Calculated properties

- the gas-phase reaction TiBr4 → TiBr3 + Br: a collision-limit estimate on ωB97M-V//PBE0-D3(BJ) (remark: not checked against measurements; unsure, as CCSD(T) disagrees) log10 of an upper bound on the high-pressure rate constant in s⁻¹ at 200 °C -12.4, log10 of an upper bound on the high-pressure rate constant in s⁻¹ at 300 °C -7.2, log10 of an upper bound on the high-pressure rate constant in s⁻¹ at 400 °C -3.5
- AlH(CH$_{3}$)$_{2}$Cl* -> Al(CH$_{3}$)$_{2}$Cl* + H* on γ-TiAl(110) with Al termination: harmonic transition-state theory on r2SCAN+rVV10//rev-vdW-DF2 (remark: the same calculation in rev-vdW-DF2 missed its lab check on barriers; the saddle has no imaginary mode on a rigid slab; the slab's lower magnetic state isn't used) common logarithm of the rate constant of the back reaction in s⁻¹ per site, at 300 °C and unit coverages 7.8
- RuCp2 adsorbed on TiN(111), with a full layer of O in the places of the next N, molecular adsorption, coverage 1.08 nm⁻²: r2SCAN+rVV10 (remark: an idealized termination; a bond of the surface opens) shortest Ru-Ti bond length between adsorbate and surface 2.83 Å, largest change in Ru-C bond length on adsorption 0.050 Å, largest change in d(C–C) from the free to the adsorbed molecule 0.010 Å
- Si$_{2}$N$_{2}$O with an amorphous structure, reaction Si-O + HF → Si-F + H-O of one molecule with one Si-O bond, site selected as typical, Si–O distance 1.64 Å, first shell of 1 O and 3 N for the attacked Si and 2 Si for the leaving O, Si–O–Si = 122°: PBE0-D3(BJ) on r2SCAN+rVV10 geometries (remark: a learned potential made the glass; the highest of 2 saddles; the attacked bond doesn't fully break; a higher saddle may lie on the way) calculated supercell bandgap at the Γ point in the transition state 5.79 eV
- an isolated pair of neutral K and In atoms, lowest electronic state found, the interaction energy over the bare nuclei's repulsion: scalar-relativistic r2SCAN (remark: not checked against measurements) interatomic screening function at 1.2 Å separation 0.00619, interatomic screening function at 1.3 Å separation 0.00465, interatomic screening function at 1.4 Å separation 0.00349, interatomic screening function at 1.5 Å separation 0.00262, interatomic screening function at 1.6 Å separation 0.00196, interatomic screening function at 1.8 Å separation 0.00111
- InP (space group F-43m), Frank partial of vacancy type, Burgers vector 1/3⟨111⟩, line along ⟨110⟩, fault plane (111), lowest core structure found, dipole array with cores 18 Å apart: r2SCAN (remark: not checked against measurements; a split core, whose energy depends on the cell) dislocation core energy per unit length (core radius r$_{c}$ = b), average of the In and P cores 0.613 eV/Å, average line energy of the In- and P-terminated dislocation cores, sum of core, elastic strain and fault terms 0.779 eV/Å
- amorphous SiO2 with 4.1 OH per nm², reaction O-H* + Ru(EtCp)2 → O-Ru(EtCp)* + EtCpH (Ru(EtCp)2 = bis(ethylcyclopentadienyl)ruthenium) at a full inhibitor layer of CF3COOH (bound by CF3COOH + OH* → C2O2F3* + H2O; 3.4 per nm²), 1.45 nm² cell, gas at 10 Pa: transition-state theory on ωB97M-V//r2SCAN+rVV10 (remark: not checked against measurements; a higher saddle may lie on the way; crowded by its periodic images; from a constrained structure, not a true saddle; one patch of a glass that a learned potential made; the separated products may be too high; the slab has a lower form; with estimated vibrations) log10(r$_{net}$ / s⁻¹) per site at 150 °C, competing reactions neglected -39.3, log10(r$_{net}$ / s⁻¹) per site at 250 °C, competing reactions neglected -32.4, log10(r$_{net}$ / s⁻¹) per site at 350 °C, competing reactions neglected -27.7
- In-Ga-Zn oxide (amorphous, 5:1:6 metal atomic ratio), O atom (bonded to 1 In and 3 Zn; 3.48 Å from the defect) at an O vacancy (charge +2; the missing O was bonded to 1 In and 3 Zn; nearest metals Zn at 1.8 Å, Zn at 2.4 Å, Zn at 2.5 Å, Zn at 2.9 Å and In at 3.2 Å): r2SCAN (remark: not checked against measurements; a learned potential made the glass; without the cell's charged background, about 0.2 eV higher per unit of positive charge; with the core hole its sign may differ) initial-state O 1s core-level binding energy shift relative to the O average in the defect-free film -0.08 eV, initial-state oxygen 1s core-electron binding energy minus that of the same atom without the defect 0.06 eV
- clean (0001) surface of ruthenium, reaction Ru(dmbd)(CO)3 → C9H9O3Ru* + H* (by C-H scission; Ru(dmbd)(CO)3 = tricarbonyl(2,3-dimethylbutadiene)ruthenium), surface cell area 1.01 nm²: optB88-vdW//r2SCAN+rVV10 (remark: r2SCAN+rVV10 missed its lab check on barriers) E$_{TS}$ − E$_{IS}$, with the adsorbed state as initial state (IS) 0.35 eV, ΔE‡ relative to the separated reactants -2.87 eV
- gaseous SrO, name: strontium monoxide: B2GP-PLYP-D3(BJ)//ωB97X-D3(BJ) (remark: not checked against measurements) vertical ionization energy 6.65 eV, AIE 6.57 eV, vertical EA 0.62 eV, adiabatic electron affinity 0.68 eV, anion VDE 0.70 eV
- dissociation of surface-bound cyclo[C(CH$_{2}$CH$_{3}$)(SiCl$_{3}$)CHCHCHCH] into cyclo[C(CH$_{2}$CH$_{3}$)(SiCl$_{2}$)CHCHCHCH]* and Cl* on NiSi$_{2}$(111) terminated by Si: optB88-vdW//rev-vdW-DF2 (remark: not checked against measurements) reaction energy at infinite separation of the adsorbed species -0.89 eV
- N_O in amorphous In-Ga-Zn-O (In:Ga:Zn = 2:2:1), O site originally coordinated by two Ga at 1.86 and 1.92 Å and one In at 2.17 Å: DD-PBE0 (remark: a learned potential made the glass; not checked against measurements, and a related check on crystals missed; one site in one model) (+/-) defect level below the bottom of the conduction band 1.53 eV, (+/-) defect level above the top of the valence band 1.91 eV
- hexagonal Zr$_{2}$NiP$_{2}$ (space group P6$_{3}$/mmc), after r2SCAN structural relaxation: PBEsol + Boltzmann transport with a constant mean free path (remark: the same calculation in r2SCAN missed its lab check) apparent carrier density 1/(e·abs(⟨R$_{H}$⟩)) at 295 K 0.384 ×10²² cm⁻³, 295 K Hall mobility per nm of MFP 3.71 cm²/Vs
- insertion GeH$_{4}$(g) + SiCl$_{2}$(g) → GeH$_{3}$SiHCl$_{2}$(g): PBE0-D3(BJ)//ωB97X-D3(BJ) ΔH$_{rxn}$ at 298 K -162.7 kJ/mol
- homoepitaxial Mo adatom at a close-packed step of Mo(110), Ta solute atoms sitting in every other site of the step edge: transition-state theory on PBEsol with r2SCAN+rVV10's prefactor (remark: the same calculation in r2SCAN+rVV10 missed its lab check on barriers; the added element's arrangement is assumed; the prefactor is assumed, and may be tenfold off) Γ$_{ex}$ per path for step descent at 25 °C 1.2 s⁻¹, Γ$_{ex}$ per path for step descent at 100 °C 340 s⁻¹, Γ$_{ex}$ per path for step descent at 250 °C 220000 s⁻¹, Γ$_{ex}$ per path for step descent at 400 °C 7.8e+06 s⁻¹
- Si–O bond cleavage in SiF$_{3}$-OSiH$_{3}$ (SiO$_{2}$ cluster model) by HF with HCl in aqueous solution, explicit solvation by 3 extra waters, 1 molar etchant in preassociated form, associative channel: LC-ωPBE-D3(BJ)/SMD//B3LYP-D4 (remark: this method missed its lab check) activation free energy at 25 °C (largest rise from the reactants or any earlier minimum) 44.6 kJ/mol, log10 of the Eyring rate constant per bond (s⁻¹) at 25 °C and 1 M preassociated etchant 5.0
- CH$_{2}$CH$_{2}$CHCHCH$_{2}$CHCHCH ring adsorbed on Al/Ir-terminated IrAl(110): rev-vdW-DF2 (remark: this method missed its lab check) formation energy w.r.t. CH$_{4}$(g) + H$_{2}$(g) 6.94 eV
- HfZrO4 (space group Pc), vacancy of O, polar orthorhombic phase, Hf and Zr in alternate (001) planes, charge +2, on the O site with 2 Hf at 2.04 to 2.14 Å and 1 Zr at 2.17 Å, atom: O with 2 Hf at 2.09 to 2.10 Å and 1 Zr at 2.25 Å, 2.4 Å from the defect: PBEsol ΔSCF on r2SCAN geometries (remark: such values missed their lab check) O 1s BE shift referenced to the same crystallographic site in the pristine host 0.53 eV, O 1s binding energy minus its site-averaged value in the defect-free lattice 0.30 eV
- gaseous ReO3F⁺, doublet, cation of: fluorotrioxorhenium: ωB97X-D3(BJ) Hirshfeld charge on Re 1.21 e, lowest O Hirshfeld atomic charge -0.09 e, maximum Hirshfeld partial charge among the O atoms 0.03 e, Hirshfeld charge on F -0.06 e, unpaired spin population on rhenium from Hirshfeld analysis -0.07, min. Hirshfeld spin on one O atom 0.11
- wurtzite gallium(III) nitride (space group P6$_{3}$mc), Li at an interstitial site ($\mathrm{Li_{i}}$), q = +1: HSE06 smallest eigenvalue of the on-site force-constant matrix of Li 5.8 eV/Å², middle eigenvalue of the on-site force-constant matrix of Li 8.8 eV/Å², maximum principal value of the onsite force-constant tensor Φ$_{ii}$ of the lithium atom 8.8 eV/Å²
- ZrO$_{2}$ in the polar orthorhombic phase (space group Pca2_1, No. 29) with uncompensated V_O on 3.12% of O sites, (001) film, biaxial misfit strain +2%, Zr$_{32}$O$_{62}$ computational cell: PBEsol (remark: not checked against measurements) unit-cell parameter a 5.359 Å, unit-cell dimension along the b axis 5.153 Å, lattice constant c 4.985 Å
- (100)-oriented Ge slab with a 2×1 reconstruction and every dimer atom singly terminated by Cl, recoil ejection of Cl from the surface, outermost Cl atom with 1 Cl-Ge bond to the surface, recoil along the outward surface normal, 1.28 nm² cell, 0 K: RPBE on r2SCAN geometries (remark: the same calculation in r2SCAN missed its lab check on differences between elements' cohesive energies) energy cost of removing a neutral chlorine atom with all atomic positions fixed 3.24 eV
- bixbyite yttrium(III) oxide, diffusion of interstitial Ge, path: the lowest for long-range travel, charge 0: HSE06 (remark: a rival form or path lies close; not checked against measurements) migration volume ΔV$_{m}$ = ∂E$_{m}$/∂P 1.6 Å^3, lowest slope of migration energy vs. tensile biaxial strain in the (001) plane among hop orientations -148 meV/%, strain derivative of the migration barrier for biaxial strain in the (001) plane (tensile positive), maximum over orientations 145 meV/%, smallest signed change in migration barrier per unit tensile strain over all orientations, uniaxial stress along [110] -83 meV/%, upper limit over orientations of the slope of hopping barrier versus tensile strain, uniaxial loading along [110] 104 meV/%
- hexagonal molybdenum monophosphide (space group P$\bar{6}$m2), freestanding 1.78 nm (11$\bar{2}$0) film, 11 monolayers: PBEsol on rescaled r2SCAN geometries (remark: this method missed its lab check on elements' work functions) work function 4.63 eV